ordered InAs₀.₈Sb₀.₂ (No. 82)
functional: GFN1-xTB (tight binding)
lowest zone-center optical phonon frequency (negative if imaginary): 23.79 1/cm

strontium peroxide (SrO₂) (No. 205)
functional: r²SCAN+D3(BJ)
lowest zone-center optical phonon frequency (negative if imaginary): 73.02 1/cm
average electronic part of the relative permittivity: 2.974
direction-averaged n(0): 1.724
extraordinary minus ordinary refractive index: 0.000

MgHfPtZn (No. 216), at 5 gigapascals
functional: PBEsol+SOC
lowest zone-center optical phonon frequency (negative if imaginary): 107.8 1/cm

PbZnS2 (Pmn21)
functional: DFT-LDA
lowest zone-center optical phonon frequency (negative if imaginary): 18.64 1/cm

TaPt (No. 51), [001] axis strained uniaxially by +1%
functional: DFT (PBEsol)
lowest zone-center optical phonon frequency (negative if imaginary): 67.22 1/cm

In4P3Sb (Amm2), +1.5% biaxial strain in the (100) plane
functional: DFT (PBEsol)
lowest zone-center optical phonon frequency (negative if imaginary): 35.19 1/cm

MgYCuP₂ (No. 156)
functional: PET-MAD-S 1.6 (machine-learned potential)
lowest zone-center optical phonon frequency (negative if imaginary): 89.90 1/cm
average lattice thermal conductivity at 300 K: 2.447 W m-1 K-1
κL (⊥ c, 300 K): 2.885 W m-1 K-1
phonon thermal conductivity along the c-axis at 300 K: 1.572 W m-1 K-1
mean phonon thermal conductivity κph at 300 K, excluding phonon-isotope scattering: 2.471 W m-1 K-1

TiRh3 (Pm-3m), +3% uniaxial strain along [111], other dimensions held
functional: PET-MAD-S 1.6 (machine-learned potential)
lowest zone-center optical phonon frequency (negative if imaginary): 144.0 1/cm

AgCaYF₆ (No. 143)
functional: DFT (PBEsol)
lowest zone-center optical phonon frequency (negative if imaginary): 10.67 1/cm
average electronic part of the relative permittivity: 2.884
direction-averaged n(0): 1.698
extraordinary minus ordinary refractive index: 0.021

Sr₄ZnIn (No. 123), [001] axis strained uniaxially by -2.4%
functional: SevenNet-0 (machine-learned potential)
lowest zone-center optical phonon frequency (negative if imaginary): 24.60 1/cm

Al6P2As3Sb (Pmm2)
functional: DFT (PBEsol)
lowest zone-center optical phonon frequency (negative if imaginary): 56.96 1/cm

HfNb₃Zn₄ (No. 139)
functional: vdW-DF-cx
lowest zone-center optical phonon frequency (negative if imaginary): 70.72 1/cm

AgSbSe (No. 12)
functional: DFT (PBEsol)
lowest zone-center optical phonon frequency (negative if imaginary): 33.55 1/cm

Co3ZnAl2 (P4/mmm)
functional: PET-OMat-S (machine-learned potential)
lowest zone-center optical phonon frequency (negative if imaginary): 153.1 1/cm

Ni6Ge2Si (P-62m)
functional: PET-OMat-S (machine-learned potential)
lowest zone-center optical phonon frequency (negative if imaginary): 112.0 1/cm

ordered AlP₀.₄As₀.₂Sb₀.₄ (No. 119)
functional: GAM
lowest zone-center optical phonon frequency (negative if imaginary): 58.15 1/cm

ordered Hg₀.₇₅Cd₀.₂₅Se₀.₅Te₀.₅ (No. 160)
functional: DFT (PBEsol)
lowest zone-center optical phonon frequency (negative if imaginary): 17.10 1/cm

LiAuH₂ (No. 166)
functional: PET-MAD-S 1.6 (machine-learned potential)
lowest zone-center optical phonon frequency (negative if imaginary): 213.0 1/cm

LaSc₃S₄ (No. 221), biaxially strained by -0.75% in the (001) plane
functional: HSE12
lowest zone-center optical phonon frequency (negative if imaginary): 95.21 1/cm

Mo₂RuNi (No. 139)
functional: PET-OMat-S (machine-learned potential)
lowest zone-center optical phonon frequency (negative if imaginary): 155.5 1/cm

BeLi₂Br₄ (No. 121)
functional: r2SCAN meta-GGA
lowest zone-center optical phonon frequency (negative if imaginary): 47.63 1/cm
average electronic part of the relative permittivity: 2.758
direction-averaged n(0): 1.661
extraordinary minus ordinary refractive index: 0.009

MnFeCoSn (No. 47), at the lattice parameters of MnCoRuSn
functional: r2SCAN meta-GGA
remark: doubtful
lowest zone-center optical phonon frequency (negative if imaginary): 38.91 1/cm

SrMg₂H₆ (No. 123)
functional: r2SCAN meta-GGA
lowest zone-center optical phonon frequency (negative if imaginary): 165.7 1/cm

Ag₂HgGeTe₄ (No. 82), biaxially strained by -0.75% in the (001) plane
functional: DFT (PBEsol)
lowest zone-center optical phonon frequency (negative if imaginary): 23.39 1/cm